DFT results

CuMnIn₂Te₄ (space group I-42m, #121) by r2SCAN+rVV10 → average volume of copper atoms by Bader partitioning 17.4 Å^3, average volume of manganese atoms by Bader partitioning 17.6 Å^3, average volume of indium atoms by Bader partitioning 26.6 Å^3, average volume of tellurium atoms by Bader partitioning 42.0 Å^3
Bi₃V₁₆O₃₂ (space group P1, #1) by r2SCAN+U → average volume of bismuth atoms by Bader partitioning 24.3 Å^3, average volume of vanadium atoms by Bader partitioning 7.3 Å^3, average volume of oxygen atoms by Bader partitioning 12.3 Å^3
PdCu2Ag (space group P4/mmm) by DFT (r2SCAN) → average volume of palladium atoms by Bader partitioning 16.3 Å^3, average volume of copper atoms by Bader partitioning 11.7 Å^3, average volume of silver atoms by Bader partitioning 15.4 Å^3
Mg₂Zn₃Al₂ (space group C2/m, #12) by DFT (r2SCAN) → average volume of magnesium atoms by Bader partitioning 6.1 Å^3, average volume of zinc atoms by Bader partitioning 20.5 Å^3, average volume of aluminum atoms by Bader partitioning 21.8 Å^3
La₆TcI₁₀ (space group P-1, #2) by r2SCAN+rVV10 → average volume of lanthanum atoms by Bader partitioning 24.9 Å^3, average volume of technetium atoms by Bader partitioning 36.5 Å^3, average volume of iodine atoms by Bader partitioning 51.3 Å^3
Sc2Ir5ZnB2 (space group P4/mbm) by DFT (r2SCAN) → average volume of scandium atoms by Bader partitioning 9.3 Å^3, average volume of iridium atoms by Bader partitioning 18.2 Å^3, average volume of zinc atoms by Bader partitioning 10.2 Å^3, average volume of boron atoms by Bader partitioning 6.4 Å^3
UFeGeN (space group P4/nmm) by DFT (r2SCAN) → average volume of uranium atoms by Bader partitioning 17.6 Å^3, average volume of iron atoms by Bader partitioning 13.6 Å^3, average volume of germanium atoms by Bader partitioning 20.5 Å^3, average volume of nitrogen atoms by Bader partitioning 10.9 Å^3
Fr₅I₄Cl (space group Immm, #71) by r2SCAN+rVV10 → average volume of francium atoms by Bader partitioning 47.4 Å^3, average volume of iodine atoms by Bader partitioning 62.9 Å^3, average volume of chlorine atoms by Bader partitioning 43.1 Å^3
CaYCuAu (space group Amm2, #38) by DFT (r2SCAN) → average volume of calcium atoms by Bader partitioning 14.3 Å^3, average volume of yttrium atoms by Bader partitioning 18.5 Å^3, average volume of copper atoms by Bader partitioning 26.8 Å^3, average volume of gold atoms by Bader partitioning 34.0 Å^3
NiRh₄ZnIn₂ (space group P4/mmm, #123) by DFT (r2SCAN) → average volume of nickel atoms by Bader partitioning 11.4 Å^3, average volume of rhodium atoms by Bader partitioning 16.9 Å^3, average volume of zinc atoms by Bader partitioning 11.2 Å^3, average volume of indium atoms by Bader partitioning 13.8 Å^3
Pb₅MnS₆ (space group C2/m, #12) by r2SCAN+rVV10 → average volume of lead atoms by Bader partitioning 24.2 Å^3, average volume of manganese atoms by Bader partitioning 12.7 Å^3, average volume of sulfur atoms by Bader partitioning 27.1 Å^3
Ni12ZnIn3 (space group P4/mmm) by DFT (r2SCAN) → average volume of nickel atoms by Bader partitioning 11.9 Å^3, average volume of zinc atoms by Bader partitioning 10.6 Å^3, average volume of indium atoms by Bader partitioning 14.0 Å^3
Ba₅Si₂Te (space group I4/mcm, #140) by DFT (r2SCAN) → average volume of barium atoms by Bader partitioning 34.4 Å^3, average volume of silicon atoms by Bader partitioning 41.1 Å^3, average volume of tellurium atoms by Bader partitioning 53.7 Å^3
Y3Au4Ga4 (space group Immm) by DFT (r2SCAN) → average volume of yttrium atoms by Bader partitioning 15.6 Å^3, average volume of gold atoms by Bader partitioning 26.4 Å^3, average volume of gallium atoms by Bader partitioning 17.7 Å^3
BaPdCr2O8 (space group P-3) by DFT (r2SCAN) → average volume of barium atoms by Bader partitioning 23.8 Å^3, average volume of palladium atoms by Bader partitioning 13.5 Å^3, average volume of chromium atoms by Bader partitioning 7.4 Å^3, average volume of oxygen atoms by Bader partitioning 15.8 Å^3
CrMn6Ge6 (space group P6/mmm) by DFT (r2SCAN) → average volume of chromium atoms by Bader partitioning 12.7 Å^3, average volume of manganese atoms by Bader partitioning 11.3 Å^3, average volume of germanium atoms by Bader partitioning 17.1 Å^3
Y2NiIr3Ga4 (space group P-4m2) by DFT (r2SCAN) → average volume of yttrium atoms by Bader partitioning 15.1 Å^3, average volume of nickel atoms by Bader partitioning 14.6 Å^3, average volume of iridium atoms by Bader partitioning 24.8 Å^3, average volume of gallium atoms by Bader partitioning 13.9 Å^3
LiTiO2 (space group Fddd) by r2SCAN+U → average volume of lithium atoms by Bader partitioning 2.8 Å^3, average volume of titanium atoms by Bader partitioning 7.9 Å^3, average volume of oxygen atoms by Bader partitioning 12.9 Å^3
Sc3RhB7 (space group Cmcm) by DFT (r2SCAN) → average volume of scandium atoms by Bader partitioning 9.9 Å^3, average volume of rhodium atoms by Bader partitioning 13.7 Å^3, average volume of boron atoms by Bader partitioning 9.8 Å^3
NaInBr₂ (space group Fd-3m, #227) by r2SCAN+rVV10 → average volume of sodium atoms by Bader partitioning 9.9 Å^3, average volume of indium atoms by Bader partitioning 30.8 Å^3, average volume of bromine atoms by Bader partitioning 40.7 Å^3
Mg₂SbN (space group R-3m, #166) by DFT (r2SCAN) → average volume of magnesium atoms by Bader partitioning 5.6 Å^3, average volume of antimony atoms by Bader partitioning 34.8 Å^3, average volume of nitrogen atoms by Bader partitioning 20.7 Å^3
NpPuBr5 (space group P21/m) by r2SCAN+rVV10 → average volume of neptunium atoms by Bader partitioning 22.6 Å^3, average volume of plutonium atoms by Bader partitioning 22.5 Å^3, average volume of bromine atoms by Bader partitioning 33.7 Å^3
Sc₄Rh₂PdAu (space group R-3m, #166) by DFT (r2SCAN) → average volume of scandium atoms by Bader partitioning 10.5 Å^3, average volume of rhodium atoms by Bader partitioning 24.7 Å^3, average volume of palladium atoms by Bader partitioning 23.4 Å^3, average volume of gold atoms by Bader partitioning 26.0 Å^3
Pd₂CuIn (space group I4/mmm, #139) by DFT (r2SCAN) → average volume of palladium atoms by Bader partitioning 17.0 Å^3, average volume of copper atoms by Bader partitioning 12.2 Å^3, average volume of indium atoms by Bader partitioning 14.8 Å^3
Cu₂Ni₃Se₈ (space group C2/m, #12) by DFT (r2SCAN) → average volume of copper atoms by Bader partitioning 13.0 Å^3, average volume of nickel atoms by Bader partitioning 10.6 Å^3, average volume of selenium atoms by Bader partitioning 22.9 Å^3
Li₄RaP₂ (space group R-3m, #166) by DFT (r2SCAN) → average volume of lithium atoms by Bader partitioning 3.9 Å^3, average volume of radium atoms by Bader partitioning 32.9 Å^3, average volume of phosphorus atoms by Bader partitioning 45.8 Å^3
Cs₃AuTe₂ (space group R-3c, #167) by r2SCAN+rVV10 → average volume of cesium atoms by Bader partitioning 43.7 Å^3, average volume of gold atoms by Bader partitioning 41.4 Å^3, average volume of tellurium atoms by Bader partitioning 56.2 Å^3
FeAl(BO₃)₂ (space group R-3, #148) by r2SCAN+U → average volume of iron atoms by Bader partitioning 7.6 Å^3, average volume of aluminum atoms by Bader partitioning 3.2 Å^3, average volume of boron atoms by Bader partitioning 1.4 Å^3, average volume of oxygen atoms by Bader partitioning 11.8 Å^3
LaMgBi₂ (space group P4/mmm, #123) by r2SCAN+rVV10 → average volume of lanthanum atoms by Bader partitioning 24.1 Å^3, average volume of magnesium atoms by Bader partitioning 11.5 Å^3, average volume of bismuth atoms by Bader partitioning 40.6 Å^3
RbZn2F6 (space group P-31m) by DFT (r2SCAN) → average volume of rubidium atoms by Bader partitioning 27.1 Å^3, average volume of zinc atoms by Bader partitioning 8.0 Å^3, average volume of fluorine atoms by Bader partitioning 15.6 Å^3
LaPd7Cu5 (space group Imm2) by DFT (r2SCAN) → average volume of lanthanum atoms by Bader partitioning 19.2 Å^3, average volume of palladium atoms by Bader partitioning 16.6 Å^3, average volume of copper atoms by Bader partitioning 11.7 Å^3
Ba₄Pu₃MoO₁₂ (space group P-1, #2) by r2SCAN+U → average volume of barium atoms by Bader partitioning 23.7 Å^3, average volume of plutonium atoms by Bader partitioning 15.5 Å^3, average volume of molybdenum atoms by Bader partitioning 10.9 Å^3, average volume of oxygen atoms by Bader partitioning 14.3 Å^3